Computed values

The (210) facet of TaTiN2 (space group P4/mmm, tetragonal) was studied in r2SCAN+rVV10, where its E_surf equals 2.14 J m⁻².
Within r2SCAN+rVV10, the (130) facet of HgLiI3 (space group Cmc21, orthorhombic) (remark: perhaps lowered by a distortion) is found to have an E_surf of 0.21 J m⁻².
Within r2SCAN+rVV10, the (310) surface of Ni4Pt5 (space group C2/m) is found to have an E_surf of 2.10 J m⁻².
Within r2SCAN, the (110) surface of Bi2TiO5 (space group Cmc21) is found to have an E_surf of 0.77 J m⁻².